Simulation summary

At the ωB97M-V//r2SCAN+rVV10 with a CCSD(T) cluster correction level, the etch step (*O)2SiF(OH) + HF(g) + HF(g) → (*O)SiF2(OH) + *OH + HF(g) (HF breaking the Si-O back bond, with a second HF as the proton's relay) on a-SiO2 surface, OH coverage 4.1 nm⁻² (at a site where one Si atom starts bonded to F at 1.59, O at 1.59, O at 1.61, O at 1.63 Å, 1.45 nm² cell) (remark: not checked against measurements; a better way to the gas may need less; one patch of a glass that a learned potential made; one site of one small amorphous model; the reference surface relaxed to a lower form; the surface is metastable, as it has a lower form) shows a desorption energy of the gaseous product of 0.64 eV.